Computed values

Q: What does r2SCAN+rVV10 give for C28H40Cl4N2Nb [P1, triclinic]?
A: The nearest neighbours (H–C) is 1.08 Å, the nearest neighbours (N–C) is 1.32 Å, the nearest neighbours (C–C) is 1.38 Å, the nearest neighbours (N–Nb) is 2.20 Å and the nearest neighbours (Nb–Cl) is 2.34 Å.

Task: estimate the DFT-r2SCAN result for Rh3NiSr2Sb4 [P-4m2, tetragonal].
Answer: nearest neighbours (Ni–Sb) 2.62 Å, nearest neighbours (Rh–Sb) 2.62 Å and nearest neighbours (Sr–Ni) 3.43 Å

Q: What does DFT-r2SCAN give for Ir12CrTi3 [P4/mmm, tetragonal]?
A: The nearest neighbours (Cr–Ir) is 2.68 Å, the nearest neighbours (Ir–Ir) is 2.68 Å and the nearest neighbours (Ti–Ir) is 2.69 Å.

Q: What does DFT-r2SCAN give for Pt2HfMg [P4/mmm, tetragonal]?
A: The nearest neighbours (Hf–Pt) is 2.80 Å and the nearest neighbours (Mg–Pt) is 2.84 Å.

Q: What does DFT-r2SCAN give for PtCuLa2O6 [P2_1/m, monoclinic]?
A: The nearest neighbours (Cu–O) is 1.93 Å, the nearest neighbours (Pt–O) is 2.03 Å and the nearest neighbours (La–O) is 2.37 Å.

Task: estimate the DFT-r2SCAN result for Al3InCu4La2 [P-4m2, tetragonal].
Answer: nearest neighbours (Cu–Al) 2.47 Å, nearest neighbours (Cu–In) 2.62 Å and nearest neighbours (La–Cu) 3.27 Å

Task: estimate the DFT-r2SCAN result for Ti12CoZn3 [P4/mmm].
Answer: nearest neighbours (Ti–Co) 2.73 Å, nearest neighbours (Ti–Ti) 2.73 Å and nearest neighbours (Ti–Zn) 2.83 Å

Q: What does DFT-r2SCAN give for Ac2GeMoO8 [I-4, tetragonal]?
A: The nearest neighbours (Mo–O) is 1.77 Å, the nearest neighbours (Ge–O) is 1.78 Å and the nearest neighbours (Ac–O) is 2.59 Å.

Q: What does DFT-r2SCAN give for Mn2Ni [Pnma]?
A: The nearest neighbours (Mn–Ni) is 2.49 Å.

Q: What does DFT-r2SCAN give for ThH2Po [Pmmn, orthorhombic]?
A: The nearest neighbours (Th–H) is 2.32 Å and the nearest neighbours (H–Po) is 2.95 Å.

Q: What does DFT-r2SCAN give for LaO2H2Cl [Pnma, orthorhombic]?
A: The nearest neighbours (O–H) is 0.97 Å, the nearest neighbours (La–O) is 2.46 Å and the nearest neighbours (H–Cl) is 2.53 Å.

Q: What does DFT-r2SCAN give for Pt3RhMo [Cm, monoclinic]?
A: The nearest neighbours (Mo–Rh) is 2.56 Å, the nearest neighbours (Rh–Pt) is 2.66 Å and the nearest neighbours (Mo–Pt) is 2.68 Å.

Q: What does DFT-r2SCAN give for Ag4CaAs2 [R-3m, rhombohedral]?
A: The nearest neighbours (Ag–As) is 2.67 Å and the nearest neighbours (Ca–As) is 3.12 Å.

Q: What does r2SCAN+rVV10 give for Bi8AlBa4 [Pmm2, orthorhombic]?
A: The nearest neighbours (Al–Bi) is 2.79 Å, the nearest neighbours (Bi–Bi) is 3.16 Å and the nearest neighbours (Ba–Bi) is 3.54 Å.

Task: estimate the r2SCAN+rVV10 result for Ba6Pd2As [C2/m].
Answer: nearest neighbours (Ba–Pd) 3.12 Å and nearest neighbours (Ba–As) 3.21 Å

Task: estimate the r2SCAN+rVV10 result for Bi2Au3Sb2 [C2/m, monoclinic].
Answer: nearest neighbours (Au–Sb) 2.81 Å and nearest neighbours (Au–Bi) 2.83 Å